Simulation summary

With r²SCAN, we obtain for the (110) surface of InBN2 (space group I-42d) (7.9 Å film) a VBM depth below vacuum of 5.10 eV.
Calculations on a sheet of WMoS3Se (space group P2/m) (2 layers) with r²SCAN+D3(BJ) yield a VBM depth below vacuum of 5.76 eV.
With sX-LDA, we obtain for the (1 0 0) surface of trirutile O6Ta2V (film 9.5 angstroms in thickness) (remark: not the ground state) a VBM depth below vacuum of 7.04 eV.
Calculations on a sheet of NaCN4H3O (space group Pmma) (1 layer) with rev-vdW-DF2 yield a VBM depth below vacuum of 6.69 eV.
With GGA-PBEsol, we obtain for the (0 1 0) surface of orthorhombic ordered Sc0.6Ga0.2Al0.2N (space group Imm2) (film 8.8 angstroms in thickness) a VBM depth below vacuum of 4.07 eV.
Calculations on the (1 0 0) surface of tetragonal HfO6ScTa (space group P4_2nm) (film 9.6 angstroms in thickness) with r²SCAN yield a VBM depth below vacuum of 8.09 eV.
With LDA+SOC, we obtain for the (11-20) surface of rhombohedral BeHgS2 (space group R3m) (film 7.5 angstroms in thickness) a VBM depth below vacuum of 6.12 eV.
Calculations on an ultrathin sheet of Cl6Cu2Sn with vdW-DF2 yield a VBM depth below vacuum of 6.35 eV.
With r²SCAN+D3(BJ), we obtain for a sheet of Bi2Te3 (space group R3m) (3 layers) (remark: doubtful) a VBM depth below vacuum of 5.23 eV. In experiments on Bi2Te3 (R-3m), the ionisation energy is 5.3 eV (photoemission threshold).
With GGA-PBEsol, we obtain for the (10-10) surface of Tl2ZrF6 (space group P-3m1) (15.8 Å film) a VBM depth below vacuum of 7.19 eV.
With HSE, we obtain for the (1 0 0) surface of orthorhombic ordered In0.8Ga0.2P0.8Sb0.2 (space group Imm2) (film 4.2 angstroms in thickness) a VBM depth below vacuum of 4.94 eV.
Calculations on the (1 0 0) surface of tetragonal AsGdOZn (space group P4/nmm) (film 5.9 angstroms in thickness) with HSE yield a VBM depth below vacuum of 3.81 eV.